{"formula": "gas-phase reaction SiMe3Et → SiHMe3 + C2H4", "xc": "CCSD(T)//PBE0-D3(BJ)", "remark": "not checked against measurements", "reaction enthalpy change, ΔH_rxn (298 K) [kJ/mol]": 123.8}